First-principles data

[r²SCAN] TaAlPt₃ [Cmcm]: mass per unit volume = 16.77 g/cc, average distance from each atom to its closest neighbor = 2.636 Å, a-axis lattice constant = 4.702 Å, unit-cell parameter b = 14.24 Å, c-axis length = 4.694 Å, average first-shell bond length around the Pt site = 2.887 Å
[MACE-MPA-0 (machine-learned potential)] NbMoCo6 [P4/mmm]: V/N = 12.0 Å3/atom